compound & method & remark & Griffith work of fracture to the crystal's plain, relaxed surfaces [J/m^2] & Griffith work of fracture of the perfect crystal on the boundary planes [J/m^2] \\
\hline
(40-41) twin boundary of MoP in its WC-type structure & r²SCAN & not checked against measurements & 3.12 & 4.57 \\